Computed values

| Compound | Symmetry | System | Method | Remark | Result |
|---|---|---|---|---|---|
| MgLa2GeO6 | R-3 | Fe substituting for Mg, 1 in 4 | r2SCAN+rVV10 | doubtful | computed largest gap near E<sub>F</sub> 1.486 eV |
| SrI<sub>4</sub> | P-1 | neutral I vacancy (VI) (next to 2 I and 1 Sr), 30-site supercell | HSE06 hybrid DFT | - | computed largest gap near E<sub>F</sub> 2.226 eV; computed energy gap between occupied and unoccupied states 0.149 eV; total magnetic moment per cell 1 μB; largest single-site spin moment (m<sub>max</sub>) 0.476 μB |
| In2GaAl2As5 | I-4m2 | - | r2SCAN+D4 | - | computed largest gap near E<sub>F</sub> 1.063 eV; computed energy gap between occupied and unoccupied states 1.063 eV |
| Sr2ZnNBi | P21/m | - | HSE06 hybrid DFT | - | computed largest gap near E<sub>F</sub> 0.627 eV; computed energy gap between occupied and unoccupied states 0.627 eV |